Task: estimate the WC result for the (100) surface plane of ordered PbSe0.8Te0.2 [C2/m] (slab thickness = 12.6 Å).
Answer: electron affinity 3.98 eV

Task: estimate the WC result for In5GaP6 [Pm] (remark: doubtful: it includes the strain energy of another functional's geometry).
Answer: energy of formation -0.21 eV per atom

Task: estimate the PET-OMAD-S (machine-learned potential) result for the (11-20) surface plane of CdSnAs2 [R-3m] (slab thickness = 8.0 Å).
Answer: surface energy 0.58 J/m²

Q: What does rSCAN give for Ca3LaSi8 [P-4m2]?
A: The density of states within about 0.4 eV of the Fermi level is 0.271 states/eV per atom.

Task: estimate the PBE result for a neutral As vacancy in LiFeAs [P4/nmm] (24-atom cell) (remark: doubtful).
Answer: density of states within about 0.4 eV of the Fermi level 0.539 states/eV per atom, spin polarisation near the Fermi level -6.38 %, net spin moment of the cell 4.605 μB and largest spin moment on one atom 2.031 μB

Q: What does PBEsol give for MnCoAlSi [F-43m] (remark: doubtful)?
A: The density of states within about 0.4 eV of the Fermi level is 0.688 states/eV per atom.

Q: What does PBE+D3(BJ) give for a 2D sheet of ordered W0.25Mo0.75S2 [Cm] (1-layer)?
A: The energy of formation is -0.91 eV per atom.

Q: What does PBE give for ordered SrHf0.5Zr0.5O3 [I4/m] (remark: without LO-TO splitting)?
A: The top optical phonon is 790 cm⁻¹.